DFT results

| crystal | symmetry | theory | result |
|---|---|---|---|
| ZrTiAs | No. 139 | PBEsol | resistivity at 300 K of a square wire 8 nm wide 31.6 μΩ cm |
| Li<sub>4</sub>Be<sub>2</sub>GeSi | No. 187 | r²SCAN | net magnetic moment 0.00 μB/atom |